DFT results

Calculations on a surface O atom (bonded to H and Si, and to Hf of the adsorbate; level with the adsorbate-free surface's top heavy atom) beside the adsorbed product of the step O-Hf(NEtMe)3* + H2O2 → O-Hf(NEtMe)2(OOH)* + HNEtMe (earlier: Hf(NEtMe)4 binds at O-H and loses NEtMe as HNEtMe) on α-cristobalite SiO2(101) with 4.9 single silanols per nm² (coverage 0.61 per nm²) with r2SCAN ΔSCF on r2SCAN+rVV10 geometries (remark: its lab check passed, but had no case like this; the product may have lower forms) yield a core-level O 1s binding energy (from the vacuum level of the adsorbate-free surface, calibrated to one measured line) of 539.12 eV, a core-level O 1s binding-energy shift (relative to the substrate's own line) of 1.15 eV, an initial-state part of the O 1s shift (relative to the substrate's own line) of 0.92 eV and a final-state (screening) part of the O 1s shift (relative to the substrate's own line) of 0.23 eV.